Computed values

Q: What does r2SCAN meta-GGA give for Ga3SiY (C2/m)?
A: The elastic stiffness C11 is 114 GPa, the elastic stiffness C12 is 51.0 GPa, the elastic stiffness C13 is 39.3 GPa, the elastic stiffness C22 is 104 GPa, the elastic stiffness C23 is 47.9 GPa and the elastic stiffness C33 is 156 GPa.

Q: What does r2SCAN meta-GGA give for Au7Ca2In (P-4m2) (remark: elastically unstable)?
A: The elastic stiffness C11 is 89.5 GPa, the elastic stiffness C12 is 91.5 GPa, the elastic stiffness C13 is 79.4 GPa, the elastic stiffness C33 is 150 GPa, the elastic stiffness C44 is 22.5 GPa and the elastic stiffness C66 is 35.4 GPa.